[the study of a defect in DD-RSH-CAM (with r2SCAN+rVV10's lattice and size correction)] In2TeS5 (P1), interstitial H: donor ionisation energy EC − ED calculated with DD-RSH-CAM = 1.21 eV, EA − E_VBM of the defect (DD-RSH-CAM) = 1.91 eV, deepest defect level from the nearest band edge (DD-RSH-CAM) = 1.21 eV, ΔE_form(H_i, q = +1, EF = E_VBM) from DD-RSH-CAM with a H₂(g) reservoir = -1.20 eV
[the study of a defect in DD-RSH-CAM (in r2SCAN+rVV10's lattice)] Bi4GeS7 (P-3m1), Na on Bi's site: donor ionisation energy EC − ED calculated with DD-RSH-CAM = 0.39 eV, EA − E_VBM of the defect (DD-RSH-CAM) = 0.66 eV, deepest defect level from the nearest band edge (DD-RSH-CAM) = 0.39 eV